Computed values

formula, space group, method, remark, "energy of mixing ΔE_mix (reference states: AlB3N4 and AlGa3N4, both in space group Amm2) [meV atom⁻¹]"
Ga2AlBN4, Amm2, PET-MAD-S 1.6+D3(BJ) (machine-learned potential), doubtful: the cell and its end members may not have kept one structure, 143.6